First-principles data

With r²SCAN+rVV10, we obtain for tetragonal BeIn2Cl4 [I-42m] a me* in the ab plane of 0.77 m₀ and an effective electron mass in the c direction of 0.023 m₀.

With DFT (r2SCAN), we obtain for triclinic KPr(SO4)2 [P-1] an electron m* at 4° relative to [10−1] of 2.2 m₀, an electron m* at 26° relative to [101] of 10 m₀ and an effective mass of electrons at an angle of 12° to the crystallographic b axis of 33 m₀.

Calculations on monoclinic KNaAgF6 [C2] with DFT (r2SCAN) yield an electron m* at 6° relative to [101] of 18 m₀.

Calculations on C14H16N2S4 [C2/c] with r²SCAN+rVV10 yield an electron m* at 24° relative to [101] of 3.0 m₀, an electron m* at 25° relative to [10−1] of 3.9 m₀ and an effective mass of electrons along the crystallographic b axis of 4.6 m₀.

With DFT (r2SCAN), we obtain for tetragonal LaOCl a me* in the ab plane of 0.71 m₀ and an effective electron mass in the c direction of 1.2 m₀.

Calculations on BaSi2O5 [Pnma] with DFT (r2SCAN) yield an effective electron mass in the c direction of 0.48 m₀, an electron effective mass along a of 0.49 m₀ and an effective mass of electrons along the crystallographic b axis of 0.50 m₀.

Calculations on monoclinic ordered Cs1.5Rb0.5AuSb [Pm] with r²SCAN+rVV10 yield an effective mass of electrons along the crystallographic b axis of 0.45 m₀, a mn* at 9° to the bc-plane normal of 0.54 m₀ and a me* at 9° from c of 0.57 m₀.

With DFT (r2SCAN), we obtain for rhombohedral LaBN2 [R-3c] a me* in the ab plane of 1.0 m₀ and an effective electron mass in the c direction of 0.72 m₀.

With r²SCAN+rVV10, we obtain for monoclinic In4SnSe7 [Pc] an effective mass mn* for electrons 7° away from the a axis of 0.24 m₀, an effective mass of electrons along the crystallographic b axis of 0.25 m₀ and an electron mass 7° off the ab-plane normal of 0.75 m₀.

Calculations on monoclinic C10H13N3O3 [P21] with r²SCAN+rVV10 yield an effective mass mn* for electrons 10° away from the a axis of 3.6 m₀, an effective mass of electrons along the crystallographic b axis of 17 m₀ and an electron mass 10° off the ab-plane normal of 21 m₀.

Calculations on monoclinic Li5TaO5 [C2/m] with DFT (r2SCAN) yield an effective mass of electrons along the crystallographic b axis of 0.56 m₀, an electron mass 29° off the ab-plane normal of 1.8 m₀ and an effective mass mn* for electrons 29° away from the a axis of 6.1 m₀.

Calculations on monoclinic Na3YI6 [C2] with r²SCAN+rVV10 yield a mn* at 8° to the bc-plane normal of 1.4 m₀, a me* at 8° from c of 1.7 m₀ and an effective mass of electrons along the crystallographic b axis of 1.8 m₀.